DFT results

Task: estimate the GGA-PBE result for HfZrO4 (#65) (sheared by +4.5% between the [100] and [010] axes).
Answer: strain energy Es 3.245 meV/atom and shear stress 1.779 GPa

Task: estimate the PET-OMat-S (machine-learned potential) result for BiSi2NbO8 (#119) (uniaxial ε_[001] = +2.25%, ε⊥ = 0).
Answer: strain energy Es 7.544 meV/atom and applied uniaxial stress (σ > 0 for tension) 8.778 GPa

Task: estimate the CHGNet 0.3.0 (machine-learned potential) result for a free-standing 2D crystal of WS2 (ε_biax = +2% in plane).
Answer: strain energy Es 6.330 meV/atom and mean in-plane 2D stress (positive = tensile) 1.269 N/m

Q: What does GGA-PBEsol give for B3 AlP (+2% isotropic strain within the (111) plane)?
A: The strain energy Es is 9.132 meV/atom and the half-trace of the in-plane stress tensor (compression negative) is 3.537 GPa.

Task: estimate the PET-MAD-S 1.6 (machine-learned potential) result for AlBAs2 (R3m) (+2.4% uniaxial strain along [1-100]).
Answer: strain energy Es 4.676 meV/atom and applied uniaxial stress (σ > 0 for tension) 3.372 GPa

Task: estimate the GGA-PBE result for Pb2SnS2Te (#71) (-3% isotropic strain within the (001) plane).
Answer: strain energy Es 15.84 meV/atom and half-trace of the in-plane stress tensor (compression negative) -3.040 GPa

Q: What does DFT-LDA give for cubic perovskite BaZrO3 (+1.6% strain applied along the [111] axis)?
A: The strain energy Es is 2.476 meV/atom and the applied uniaxial stress (σ > 0 for tension) is 3.582 GPa.

Q: What does DFT-LDA give for PtS2 (#164) (+2% biaxial strain in (0001), no Poisson relaxation)?
A: The strain energy Es is 13.17 meV/atom and the half-trace of the in-plane stress tensor (compression negative) is 6.182 GPa.